Computed values

Calculations on GaAlAs2 (Pna21) (carriers: holes, level: amset, length: 16, thickness: 5, oxide: 1, gates: 2, supply: 0.7, off: -8) with DEVSIM, from AMSET on r2SCAN's bands yield a PMOS drive current of 943 μA/μm.